## B4ErIr4 in P2/c
DFT-PBE results
ρ: 14.09 g/cm³
electronic DOS g(EF): 0.26 per eV per atom